Formula  Space group  Functional  Result
tetragonal Sc2Fe5GaB2  P4/mbm, no. 127  DFT-r2SCAN  Fe–B nearest-neighbor distance 2.14 Å; Sc–B nearest-neighbor distance 2.48 Å; Fe–Ga nearest-neighbor distance 2.57 Å
rhombohedral Mn3GeI8  R-3m, no. 166  r2SCAN+U+rVV10  Mn–I nearest-neighbor distance 2.92 Å; Ge–I nearest-neighbor distance 2.98 Å
Ba2Pd5Bi3  Ibam  r2SCAN+rVV10  Pd–Bi nearest-neighbor distance 2.71 Å; Ba–Pd nearest-neighbor distance 3.39 Å
monoclinic C11H8FN3O  Pc, no. 7  r2SCAN+rVV10  H–N nearest-neighbor distance 1.02 Å; C–H nearest-neighbor distance 1.08 Å; C–O nearest-neighbor distance 1.23 Å; C–N nearest-neighbor distance 1.33 Å; C–F nearest-neighbor distance 1.36 Å